1. tricarbonyl(2,3-dimethylbutadiene)ruthenium adsorbed on bare TiN(100), intact molecule, surface coverage 0.86 nm^-2: r2SCAN+rVV10 shortest O(adsorbate)-Ti(surface) bond length 2.14 Å, shortest C(adsorbate)-Ti(surface) bond length 2.29 Å, largest change in C-O bond length on adsorption 0.072 Å, largest change in Ru-C bond length on adsorption 0.040 Å, largest C-C bond length change upon adsorption -0.011 Å